crystal & symmetry & case & method & remark & result \\
\hline
an isolated pair of neutral Fe and Y atoms & - & lowest electronic state found & scalar-relativistic r²SCAN & - & energy of the next electron configuration found above the lowest (1.8 Å apart) 0.73 eV; energy of the next electron configuration found above the lowest (2 Å apart) 0.87 eV \\
InGaZnO$_4$ in the amorphous state & - & O atom (bonded to 1 In, 2 Ga and 1 Zn; 3.67 Å from the defect) at an O vacancy holding two H (charge 0; as two H on metals; the missing O was bonded to 2 Ga and 1 Zn; nearest metals Ga at 1.9 Å, Zn at 2.1 Å, Ga at 2.5 Å, Ga at 3.1 Å and Zn at 3.4 Å) & LAK on r²SCAN geometries & such values missed their lab check; a learned potential made the glass & quadrupole coupling C_Q of ¹⁷O -3.01 MHz \\
gas-phase reaction Te(OiPr)2 → Te(OH)(OiPr) + propene & - & - & PBE0-D3(BJ) & not checked against measurements & activation enthalpy at 298 K (one step) 223.2 kJ/mol; activation entropy at 298 K and 1 bar (one step) 12 J/(mol K) \\
AlN(10$\bar{1}$0) slab with a single H adsorbed on every top-layer N and a single NH$_2$ on every top-layer Al & - & band of the wag of NH2 bonded to Al and Hf (mixed with the twist of NH2 bonded to Al and Hf; 2 modes per cell) at the reacting site after the step N-H* + Hf(NEtMe)4 → N-Hf(NEtMe)3* + HNEtMe, A$_{cell}$ = 0.9 nm² & r²SCAN+rVV10 & noisy force constants; the product may have lower forms & share of the named motion in the band 43 % \\
the reaction IrF6* + AlCl3* → IrF5* + AlCl3F* on Al/Ir-terminated IrAl(110) & - & - & harmonic transition-state theory on r²SCAN+rVV10//rev-vdW-DF2 & the same calculation in rev-vdW-DF2 missed its lab check on barriers; the surface itself rearranges; only an estimate, as no saddle converged & log10 of the forward rate constant in s⁻¹ (200 °C, per site at unit coverages) 8.4; log10 of the forward rate constant in s⁻¹ (300 °C, per site at unit coverages) 9.0; log10 of the forward rate constant in s⁻¹ (400 °C, per site at unit coverages) 9.5 \\
bare TiN(100) slab & - & reaction triazole → C2H2N3* + H* (by N-H scission, with the H going to the surface's N; triazole = 1,2,4-triazole), lateral cell area 1.16 nm², under 10 Pa of gas & transition-state theory on rev-vdW-DF2//r²SCAN+rVV10 & this method missed its lab check on sticking probabilities; the product can fall back, so it assumes a further step that takes 1 s & log10 of the net rate per site in s⁻¹, ignoring competing reactions (150 °C) 0.1; log10 of the net rate per site in s⁻¹, ignoring competing reactions (250 °C) -2.4; log10 of the net rate per site in s⁻¹, ignoring competing reactions (350 °C) -4.1; log10 of the net rate per site in s⁻¹, ignoring competing reactions (450 °C) -5.3 \\
N_O defect in a-In-Ga-Zn-O with a cation ratio of In:Ga:Zn = 2:2:1 & - & mean value over the sites & r²SCAN & a learned potential made the glass; not checked against measurements, and a related check on crystals missed; the RPA puts such levels lower in energy & transition level below conduction band (+1/-1) 0.67 eV \\
BaPdSi$_3$ & No. 107 & r2SCAN-relaxed structure & r²SCAN + SOC + Boltzmann transport with a constant mean free path & the same calculation in r2SCAN missed its lab check & apparent carrier density from the size of the mean Hall coefficient at 295 K 14.7 ×10²² cm⁻³; Hall mobility at 295 K per nm of mean free path 0.274 cm²/(V s) \\
dangling bond of Ge3≡Ge• type near the Ge(001)/GeO$_2$ interface (model 2) & - & in the germanium, 2.3 Å away from interface 1 & HSE06 & one site in one model & net spin moment (charge state 0) 1 μB; length of the Ge atom's shortest bond, to Ge (charge state 0) 2.405 Å; intrinsic atomic orbital (IAO) charge of the Ge atom (charge state 0) -0.03 e; largest Hirshfeld spin of one atom, on Ge (charge state 0) 0.52 μB \\
third transition state in the aqueous cleavage of the Si-O bond of Si(OH)3-OAs(OH)2 (a cluster model of arsenic-doped oxide) by H3PO4 & - & 3 further explicit waters, etchant at 1 mol/L, associative path; at this point: Si-O breaks & ωB97M-V/SMD//B3LYP-D4 & - & Si-O Wiberg bond order (bond to the leaving group) 0.25; intrinsic atomic orbital charge on the central Si 1.90 e; intrinsic atomic orbital charge on the leaving O -0.79 e \\
GaAs & - & gallium-site carbon, q = +1, without phonon-carrier scattering & HSE06 (partly with r²SCAN force constants) + T-matrix and Boltzmann transport & the same calculation in r2SCAN missed its lab check on dopants that give free carriers; the defect's scattering is probably a little low & lattice thermal conductivity at 300 K (1e17 defects/cm³) 46.2 W/(m K); lattice thermal conductivity at 300 K (1e18 defects/cm³) 45.9 W/(m K); lattice thermal conductivity at 300 K (1e19 defects/cm³) 43.4 W/(m K); lattice thermal conductivity at 300 K (1e20 defects/cm³) 31.8 W/(m K); lattice thermal conductivity at 300 K (1e21 defects/cm³) 15.8 W/(m K) \\
bare Ru(0001) & - & band of the rock of CH3 bonded to Ru and Si (mixed with the rock of CH3 bonded to Si; the highest in wavenumber of 3 such; one mode per cell) at the reacting site before the step Cl* + SiMe3* → SiMe3Cl (earlier: SiMe3Cl dissociates at its bond to Cl), 1.0 nm² cell & r²SCAN+rVV10 & not checked against measurements & infrared intensity (per cell, field normal to the surface) 34 km/mol \\
cubic BN & - & zirconium interstitial defect, minimum-energy geometry along the jump path & r²SCAN & not checked against measurements & relaxation volume (charge +2, Fermi level at the valence band top) 27.5 Å³; relaxation volume (charge +2, Fermi level at the conduction band bottom) 28.6 Å³ \\
Al$_3$Ta & No. 139 & Ta_Al–Al_i complex, lowest-energy configuration found, D0_22 structure & r²SCAN & - & relaxation volume (108-site supercell) 27.2 Å³ \\
alpha-Al2O3 & R-3c & Se on O's site, neutral & PBEsol (partly with r²SCAN force constants) + T-matrix & not checked against measurements & resonant phonon-scattering frequency 3.7 THz \\
the aqueous equilibrium [Sc(OH)2(H2O)4]⁺ ⇌ [Sc(OH)3(H2O)3] + H⁺ & - & - & PBE0-D3(BJ)/SMD//B3LYP-D4 with 12 explicit outer waters & the same calculation in ωB97M-V/SMD missed its lab check; the method's mean absolute error on like measurements is 2.2 log units & pKa at 25 °C 6.9 \\